Computed values

At the r2SCAN+rVV10 level, Ni2Ge (space group P63/mmc) shows an average DOS within approximately ±0.2 eV of the Fermi level of 0.577 states/eV per atom.
At the r2SCAN+D3(BJ) level, trigonal Hf2TiSe4Te2 (space group P3m1) (remark: without LO-TO splitting) shows a highest Γ-point phonon frequency of 286 1/cm.